Formula & Space group & Case & Theory & Shortest boron-copper distance [Å] \\
\hline
Cu & Fm-3m & Mn-B pair (Mn on Cu's site and interstitial B), 108-site supercell, 4.07 Å apart, sharing 1 host neighbour, B beside 6 Cu & r2SCAN meta-GGA & 1.93 \\